DFT results

* Al4Zn4Ag3(100) slab [P-1, no. 2], 14.1 Å film: vdW-DF-cx density of states within about 0.2 eV of the Fermi energy 0.297 states/eV per atom
* CaZn2GaSi, (100) film, about 8 Å thick (on the ordered crystal's own axes), with La for the outermost Ca: optB88-vdW (remark: doubtful) density of states within about 0.2 eV of the Fermi energy 0.221 states/eV per atom
* Zn6AuPt2(010) slab [C2/m, no. 12], 7.6 Å film: r2SCAN meta-GGA density of states within about 0.2 eV of the Fermi energy 0.298 states/eV per atom
* Sc6ZnSe5 [C2/m], (010) surface, 11.4 Å film: r2SCAN meta-GGA density of states within about 0.2 eV of the Fermi energy 0.481 states/eV per atom